Computed values

(100)-oriented Y₂Rh₂Au surface in P4/mbm, no. 127, d_slab = 10.7 Å
functional: hybrid DFT (HSE06)
remark: doubtful: it includes the strain energy of another functional's geometry
surface energy γ: 1.47 J/m²

(110)-oriented ordered Mg₀.₂Cd₀.₈O surface in I4/mmm, no. 139, d_slab = 4.6 Å
functional: r2SCAN+D4
surface energy γ: 0.88 J/m²

(100)-oriented MgPt₅Ag₂ surface in I4/mmm, no. 139, d_slab = 7.9 Å
functional: DFT (PBEsol)
surface energy γ: 1.85 J/m²

(001)-oriented YAgS₂ surface in P4̄2₁m, no. 113, d_slab = 12.2 Å
functional: optB86b-vdW
remark: doubtful: it includes the strain energy of another functional's geometry
surface energy γ: 0.74 J/m²

MgYScAl in F-43m, (110) surface, 7.5 Å film
functional: PET-OMAD-S (machine-learned potential)
surface energy γ: 1.12 J/m²

(112̄0)-oriented ordered Mg₀.₅Cd₀.₂₅Zn₀.₂₅Te surface in R3m, no. 160, d_slab = 11.2 Å
functional: DFT (r2SCAN)
surface energy γ: 0.32 J/m²

Zr4PdAg in P4/mmm, (101) surface, 12.6 Å film
functional: vdW-DF
remark: doubtful: it includes the strain energy of another functional's geometry
surface energy γ: 1.78 J/m²

(100)-oriented TiCuSb surface in I4/mmm, no. 139, d_slab = 11.6 Å
functional: PET-OMAD-S (machine-learned potential)
surface energy γ: 1.32 J/m²

Hf2C in R-3m, (11-20) surface, 8.1 Å film
functional: DFT (PBEsol)
surface energy γ: 2.97 J/m²

(001)-oriented lanthanum orthovanadate surface in I4₁/a, no. 88, d_slab = 5.9 Å
functional: MACE-MPA-0 (machine-learned potential)
surface energy γ: 0.66 J/m²

(101)-oriented Y₂SiSe surface in I4₁/amd, no. 141, d_slab = 10.3 Å
functional: DFT (r2SCAN)
surface energy γ: 0.96 J/m²

(112̄0)-oriented ScAgTe₂ surface in R3m, no. 160, d_slab = 8.4 Å
functional: HISS+SOC
remark: doubtful: it includes the strain energy of another functional's geometry
surface energy γ: 0.39 J/m²